Simulation summary

Within PBEsol with spin–orbit coupling, Heusler Ni<sub>2</sub>HfGa is found to have a ħω_ph at 50% of cumulative ρ(77 K) of 6.5 meV.

LaIr<sub>2</sub>GeSi (I4mm, #107) was studied in r²SCAN, where its ħω_ph at 50% of cumulative ρ(77 K) equals 13 meV.

Within PBEsol with spin–orbit coupling, HfZrC<sub>2</sub> (R-3m, #166) is found to have a ħω_ph at 50% of cumulative ρ(77 K) of 18 meV.

Within r²SCAN, LaRhBN (P4/nmm, #129) is found to have a ħω_ph at 50% of cumulative ρ(77 K) of 14 meV.